Calculated properties

Crystal, Space group, Method, "Energy of mixing ΔE_mix (reference states: AgInTe2 and AgInSe2, both in space group I-42d) [meV/atom]"
orthorhombic InAgTeSe, "I212121, No. 24", r2SCAN+D3(BJ), 11.39